SrMnF5 (C2/c), O substituting for F (site 1 of 3), 1 in 20 by PBEsol (remark: not the ground state) → calculated HOMO-LUMO energy gap ΔEHL 0.271 eV
Ba4Bi2O (P21/m, #11), neutral Bi vacancy (V_{Bi}) (11-fold site), 28-atom cell by PBEsol+D3 → calculated HOMO-LUMO energy gap ΔEHL 0.000 eV
In2NP (P3m1), neutral In vacancy (site 4 of 6), 36-atom cell by r2SCAN (remark: doubtful: the moment doesn't fit the electron count, so bands are partly filled on this k-mesh) → calculated HOMO-LUMO energy gap ΔEHL 0.000 eV
In3Al3P4Sb2 (P1, #1), neutral In-on-Sb antisite defect (In_{Sb}) (next to 1 Al and 3 In), 24-atom cell by optPBE-vdW → calculated HOMO-LUMO energy gap ΔEHL 0.000 eV
Cd3HgS2Te2 (R3m, #160), P-for-Te substitution (P_{Te}) (next to 1 Cd and 3 Hg), 1 in 8 by LDA (remark: doubtful: the moment doesn't fit the electron count, so bands are partly filled on this k-mesh) → calculated HOMO-LUMO energy gap ΔEHL 0.000 eV
ZnMn3O7 (R-3, #148), neutral O vacancy (V_{O}) (next to 3 Mn), 44-atom cell by HSE06 (remark: not the ground state) → calculated HOMO-LUMO energy gap ΔEHL 1.827 eV, total magnetic moment per cell 38 Bohr magnetons, maximum atom-resolved spin moment 3.342 Bohr magnetons
chalcopyrite copper gallium selenide (I-42d, #122), Si-for-Ga substitution (Si_{Ga}), 1 in 8 by LDA → calculated HOMO-LUMO energy gap ΔEHL 0.000 eV
YScN2 (Cmmm, #65), C-for-N substitution (C_{N}) (site 4 of 4), 1 in 24 by HSE06 → calculated HOMO-LUMO energy gap ΔEHL 0.000 eV
SrAgCrSe3 (P21/m, #11), neutral Se-on-Ag antisite defect (Se_{Ag}), 24-atom cell by HSE06 (remark: doubtful: the moment doesn't fit the electron count, so bands are partly filled on this k-mesh) → calculated HOMO-LUMO energy gap ΔEHL 0.000 eV, total magnetic moment per cell 12 Bohr magnetons, maximum atom-resolved spin moment 3.275 Bohr magnetons
GaAl6N3P4 (R3m, #160), neutral Al vacancy (V_{Al}) (site 5 of 6), 42-atom cell by HSEsol → calculated HOMO-LUMO energy gap ΔEHL 0.000 eV, maximum atom-resolved spin moment 0.139 Bohr magnetons
ordered PbSe0.75Te0.25 (Cmmm, #65), neutral Pb interstitial (Pb_{i}), 32-atom cell by LC-ωPBE → calculated HOMO-LUMO energy gap ΔEHL 3.633 eV
Cd2SnSiO6 (R3, #146), Ga-for-Sn substitution (Ga_{Sn}), 1 in 4 by HSE06 (remark: doubtful: the k-mesh, or the interpolation on it, may be too coarse) → calculated HOMO-LUMO energy gap ΔEHL 0.000 eV
Rb2RhF6 (P-3m1) by HSE06 → calculated HOMO-LUMO energy gap ΔEHL 2.228 eV, maximum atom-resolved spin moment 0.699 Bohr magnetons
AgCuCdSiS4 (I-4), Sb substituting for Cd, 1 in 4 by r2SCAN → calculated HOMO-LUMO energy gap ΔEHL 0.000 eV
SnHg3Se4 (I-42m, #121), In-for-Sn substitution (In_{Sn}), 1 in 4 by PBEsol → calculated HOMO-LUMO energy gap ΔEHL 0.000 eV
In6P3AsSb2 (Pm, #6), neutral As-on-In antisite defect (As_{In}) (site 4 of 6), 24-atom cell by sX-LDA → calculated HOMO-LUMO energy gap ΔEHL 0.000 eV
ordered Ge0.875Si0.125 (P-4m2, #115) by PBEsol → calculated HOMO-LUMO energy gap ΔEHL 0.165 eV, calculated maximum gap around the Fermi energy 0.231 eV
Cu2HgSiSe2Te2 (Fmm2), In substituting for Hg, 1 in 4 by HSE06 → calculated HOMO-LUMO energy gap ΔEHL 0.000 eV
ordered NbAs0.5P0.5 (Cm, #8) by r2SCAN → calculated HOMO-LUMO energy gap ΔEHL 0.000 eV
wurtzite gallium(III) nitride (P63mc, #186), Au-for-Ga substitution (Au_{Ga}), 25% Au by SCAN → calculated HOMO-LUMO energy gap ΔEHL 0.000 eV
UCoO4 (Imma, #74), Cr-for-Co substitution (Cr_{Co}), 1 in 4 by PBEsol → calculated HOMO-LUMO energy gap ΔEHL 0.000 eV
Ag2CoAlF7 (Imma), neutral F vacancy (next to 1 Al), 44-atom cell by r2SCAN50 → calculated HOMO-LUMO energy gap ΔEHL 3.495 eV, total magnetic moment per cell 11 Bohr magnetons, maximum atom-resolved spin moment 2.787 Bohr magnetons
CoGeTe (Pbca, #61), neutral Co vacancy (V_{Co}), 24-atom cell by optPBE-vdW → calculated HOMO-LUMO energy gap ΔEHL 0.000 eV
K2NiBr5 (I4mm, #107), neutral Ni vacancy (V_{Ni}), 32-atom cell by HSE06 (remark: doubtful: the run may have ended in a false, metastable or unconverged electronic or spin state) → calculated HOMO-LUMO energy gap ΔEHL 0.000 eV, maximum atom-resolved spin moment 1.403 Bohr magnetons